Simulation summary

Sc2Ti2PSb in I4mm
functional: BLYP
remark: doubtful: it includes the strain energy of another functional's geometry
heat of formation: -0.78 eV/atom

SrZn2O3 in Immm
functional: DFT (LDA)
remark: doubtful: it includes the strain energy of another functional's geometry
heat of formation: -2.17 eV/atom

SrCuTeF in P4/nmm
functional: DFT-HSE06
remark: doubtful: it includes the strain energy of another functional's geometry
heat of formation: -2.10 eV/atom

Li5NCl2 in Immm
functional: DFT-PBEsol
heat of formation: -1.15 eV/atom